Simulation summary

La2ReO5 (I4/m) by r²SCAN => enthalpy of formation -3.07 eV per atom
SrHCl (strontium hydride chloride) (P4/nmm) by HSE06 => calculated band gap 5.05 eV
Sn₂Cu₂Sr (C2/m) by phonons alone in r²SCAN, at 300 K => electron MFP at 300 K from r²SCAN 8.9 nm
rock-salt scandium bismuthide (Fm3̄m) by r²SCAN+rVV10 => V/N 26.8 Å³ per atom
LiRbBr₂ (Cmcm) by DD-r²SCANH with spin-orbit coupling => DD-r²SCANH E_g(min. direct) − E_g(fundamental) 0.00 eV
CsCuH2 (C2/c) by r²SCAN => ρ 4.23 g/cm³, decomposition energy (negative if stable) -41 meV per atom, atomisation energy per atom 2.52 eV per atom
MnLiTe₂ (P4/mmm) by r²SCAN => V/N 23.5 Å³ per atom
Cd₂SrSbP (P2₁/m) by r²SCAN+rVV10 => average electron effective mass 0.24 m₀
CaCu2As2 (I4/mmm) by r²SCAN => frequency of the softest optical mode at the Brillouin-zone center -57 1/cm, maximum zone-center phonon frequency without the nonanalytic correction 197 1/cm
CdMgS₂ (P3m1) by HSE06 => magnetic moment per atom 0.00 μB/atom
Ca₂TlSbTe₄ (Cmmm) by r²SCAN+rVV10 => magnetic moment per atom 0.00 μB/atom
GaSeCl (Pnnm) by r²SCAN => clamped-ion permittivity ε_∞ computed with the r2SCAN functional 4.67
FeAlO₄H₂ (Pm) by r²SCAN+rVV10 => calculated E_g (direct) 1.92 eV
La₂CBr₂ (P3̄m1) by r²SCAN+rVV10 => enthalpy of formation -1.39 eV per atom
Nb₂Hg₃Li₃O₄ (P3̄m1) by r²SCAN => magnetic moment per atom 0.00 μB/atom
Heusler SnNi₂Tm by r²SCAN => enthalpy of formation -0.51 eV per atom
Rb2CdIn4As (Pmmn) by r²SCAN+rVV10 => enthalpy of formation -0.31 eV per atom
Ti₉Nd₈O₂₄S₆ (C2/m) by r²SCAN => ε_∞ 5.89, lowest optical phonon frequency -122 1/cm, frequency of the highest optical mode at the Γ point (LO–TO splitting included) 950 1/cm, largest principal component of the Born dynamical charge on titanium 9.36 e, maximum principal refractive index n_max 2.45
Sn₂Pt₂Sr (C2/m) by r²SCAN => V/N 24.0 Å³ per atom
Zn₂HgRu (Fm3̄m) by r²SCAN => maximum local magnetic moment 0.67 μB, μ_0M 0.00 T, absolute value of the spin polarization at E_F 0.0 %, magnetic energy difference ΔE = E_other − E_FM (lowest-energy other order) -14.9 meV per magnetic atom
SrGa₂ (strontium digallide) (P6/mmm) by PBEsol with the coupling to phonons => Sommerfeld coefficient 4.34 mJ/(mol K²)
CdTiO3 (Pna21) by r²SCAN, for one domain at 0 K => absolute c-axis piezoelectric strain coefficient d_33 49.6 pC/N
NaRbSiO₃ (Pna2₁) by HSE06 => calculated band gap 5.96 eV
ZnAsP (Pna2₁), carriers: holes, per-atom: 0.05 by r²SCAN => r2SCAN superconducting transition temperature at a doping of 0.05 holes per atom 2.8 K, r2SCAN-based critical temperature for superconductivity in anisotropic theory under p-type doping of 0.05 holes per atom 2.9 K, electron-phonon coupling strength calculated with r2SCAN at a hole concentration of 0.05 per atom 0.54, ω_log (r2SCAN, 0.05 holes/atom) 17.4 meV
TiSrGe₃ (P6₃/mmc) by r²SCAN => ρ 5.58 g/cm³, decomposition energy (negative if stable) 76 meV per atom, atomisation energy per atom 4.16 eV per atom, electronic density of states at the Fermi level N(E_F) 0.45 per eV per atom
TiHf₃O₈ (I4̄2m) by r²SCAN => V/N 10.9 Å³ per atom
Os₄Re₃N (P6̄m2) by r²SCAN => V/N 13.1 Å³ per atom
MgTiO₅PF (Pna2₁), no spin by r²SCAN => enthalpy of formation -3.00 eV per atom
Hf2S (P63/mmc) by HSE06+D3 => V/N 18.3 Å³ per atom
Al₂RuTc (Fm3̄m) by PET-OMAD, quasi-harmonic to first order (on a structure that the potential relaxed and DFT didn't) => orientationally averaged coefficient of linear thermal expansion α at 300 K from a machine-learned interatomic potential 9.6 ×10⁻⁶ K⁻¹, average linear CTE (300–1000 K, MLIP) 10.2 ×10⁻⁶ K⁻¹, thermodynamic Grüneisen parameter at 300 K computed with a machine-learned interatomic potential 2.08, lattice thermal expansion coefficient (1/a)(da/dT) at 300 K with an ML potential 9.6 ×10⁻⁶ K⁻¹, b-axis CTE at 300 K (ML potential) 9.6 ×10⁻⁶ K⁻¹, coefficient of linear thermal expansion parallel to c at 300 K (machine learning force field) 9.6 ×10⁻⁶ K⁻¹
CuNbTi₂ (Fm3̄m) by r²SCAN => V/N 15.5 Å³ per atom
La₃Li₅ (P4/mmm) by isotropic Eliashberg theory in PBEsol => T_c (isotropic Migdal–Eliashberg) 4.6 K